Within HSE06-D3//r2SCAN+rVV10, SiMe3Cl adsorbed on fluorinated wurtzite ZnO(0001), with 5.6 bridging F per nm² (coverage 0.92 per nm², reacted: split into SiC3H9F (with F from the surface, unbound) and Cl (on Zn), 1 Si-Cl bond opened) (remark: not checked against measurements; the slab has an unscreened polarization field; other products may be lower) is found to have an adsorption energy of the reacted state relative to the gas-phase molecule (negative if exothermic) of -2.03 eV.